Within harmonic transition-state theory on RPBE//rev-vdW-DF2, the reaction Ru(CH2CHCHCH2)(PhEt)* → Ru(CH2CHCHCH2)* + PhEt* on Ru(0001) precovered with 7.5 H per nm² (1.59 nm² cell, PhEt: ethylbenzene) (remark: may be too fast, as any rise to the separated fragments isn't counted) is found to have a log10(reaction probability per collision from the gas) at 300 °C, site blocking by the layer ignored of -1.8.
the reaction Co(tmeda)Cl2* → Co(tmeda)Cl* + Cl* on Co/Si-terminated CoSi(100) precovered with 14.1 Si per nm² (1.56 nm² cell, tmeda: tetramethylethylenediamine) was studied in harmonic transition-state theory on rev-vdW-DF2 (remark: this method missed its lab check on clean surfaces' barriers; the surface itself rearranges; may be too fast, as any rise to the separated fragments isn't counted), where its log10 γ at 300 °C, γ = reaction probability per gas-surface collision equals 0.0.
Within harmonic transition-state theory on rev-vdW-DF2, the reaction Ni(CO)₄* → Ni(CO)₃* + CO* on Al/Ni-terminated NiAl(110) precovered with 10.7 H per nm² (supercell area of 0.94 nm²) (remark: this method missed its lab check on clean surfaces' barriers; the saddle has no imaginary mode on a rigid slab; the layer rearranges into a higher form than its reference, and a lower one may exist; any barrier to entering the layer is left out; may be too fast, as any rise to the separated fragments isn't counted) is found to have a log10(reaction probability per collision from the gas) at 300 °C, site blocking by the layer ignored of -2.7.
the dissociation of RhH(PF₃)₄* into RhH(PF₃)₃* and PF₃* on the Rh(111) surface precovered with PF₃ at 1.9 nm⁻² (supercell area of 1.57 nm²) was studied in harmonic transition-state theory on RPBE//rev-vdW-DF2 (remark: may be too fast, as any rise to the separated fragments isn't counted), where its log10(reaction probability per collision from the gas) at 300 °C, site blocking by the layer ignored equals -17.2.
the reaction chd* → cyclo[CH2CHCHCHCHCH]* + H* on Mo(110) precovered with 2.3 (Cp) per nm² (1.75 nm² cell, chd: 1,3-cyclohexadiene) was studied in harmonic transition-state theory on rev-vdW-DF2 (remark: this method missed its lab check on clean surfaces' barriers; any barrier to entering the layer is left out; may be too fast, as any rise to the separated fragments isn't counted), where its log10(reaction probability per collision from the gas) at 300 °C, site blocking by the layer ignored equals 0.0.
Within harmonic transition-state theory on rev-vdW-DF2, SiH₂I₂* → SiHI₂* + H* on Cl-precovered, Si-terminated tetragonal WSi₂(112) (8.0 Cl/nm²) (supercell area of 1.24 nm²) (remark: this method missed its lab check on clean surfaces' barriers; the layer has a lower arrangement that the search missed; the surface itself rearranges; counts from the reactant's rearranged layer; the top may be too high, as its layer is in a higher form than the reactant's; may include a further rebuilding of the surface; no saddle was found on the path) is found to have a log10(reaction probability per collision from the gas) at 300 °C, site blocking by the layer ignored of -11.2.
the reaction AlH3(N(CH3)3)* → AlH3* + N(CH3)3* on Al-terminated Al3Ta(110) precovered with 7.2 Br per nm² (supercell area of 1.4 nm²) was studied in harmonic transition-state theory on RPBE//rev-vdW-DF2 (remark: the layer has a lower arrangement that the search missed; the surface itself rearranges; may include a further rebuilding of the surface; the saddle is mainly another motion than the bond's breaking; may be too fast, as any rise to the separated fragments isn't counted), where its log10(reaction probability per collision from the gas) at 300 °C, site blocking by the layer ignored equals -11.0.
Within harmonic transition-state theory on r2SCAN+rVV10//rev-vdW-DF2, the dissociation of adsorbed SiH₂I₂ into adsorbed SiHI₂ and H on the I-covered, Si-terminated NbSi₂(101̄2) surface (5.2 I nm⁻²) (supercell area of 1.53 nm²) (remark: the same calculation in rev-vdW-DF2 missed its lab check on clean surfaces' barriers; the surface itself rearranges; any barrier to entering the layer is left out) is found to have a log10(reaction probability per collision from the gas) at 300 °C, site blocking by the layer ignored of -5.1.
Within harmonic transition-state theory on RPBE//rev-vdW-DF2, the splitting of surface-bound Si₂Cl₆ into surface-bound SiCl₂SiCl₃ and Cl on the Ni/Si-terminated (111) face of NiSi already carrying 2.6 PF₃ adsorbates per square nanometer (supercell area of 1.16 nm²) (remark: the saddle is mainly another motion than the bond's breaking; may be too fast, as any rise to the separated fragments isn't counted) is found to have a log10(reaction probability per collision from the gas) at 300 °C, site blocking by the layer ignored of -21.2.
*CH₃CH(CH₃)OH → *CH₃CH(CH₃)O + *H on CO*-precovered Ir(111), 7.8 CO* nm⁻² (supercell area of 1.03 nm²) was studied in harmonic transition-state theory on optB88-vdW//rev-vdW-DF2 (remark: the same calculation in rev-vdW-DF2 missed its lab check on clean surfaces' barriers; the layer rearranges into a higher form than its reference, and a lower one may exist; any barrier to entering the layer is left out; may be too fast, as any rise to the separated fragments isn't counted), where its log10(reaction probability per collision from the gas) at 300 °C, site blocking by the layer ignored equals -5.8.
Within harmonic transition-state theory on rev-vdW-DF2, the reaction SiCl4* → SiCl3* + Cl* on Si-terminated TaSi2(10-12) precovered with 17.7 Ta per nm² (1.53 nm² cell) (remark: this method missed its lab check on clean surfaces' barriers; the layer has a lower arrangement that the search missed; the surface itself rearranges; the path may rise further; only an estimate, as no saddle converged; may be too fast, as any rise to the separated fragments isn't counted; further bonds break past the saddle) is found to have a log10 γ at 300 °C, γ = reaction probability per gas-surface collision of 0.0.
Within harmonic transition-state theory on optB88-vdW//rev-vdW-DF2, the reaction Ti(N(CH3)2)2Cl2* → Ti(CH3NCH2)(N(CH3)2)Cl2* + H* on Si-terminated C54-TiSi2(111) precovered with 17.6 Ti per nm² (supercell area of 1.36 nm²) (remark: the same calculation in rev-vdW-DF2 missed its lab check on clean surfaces' barriers; may be too fast, as any rise to the separated fragments isn't counted) is found to have a log10 γ at 300 °C, γ = reaction probability per gas-surface collision of 0.0.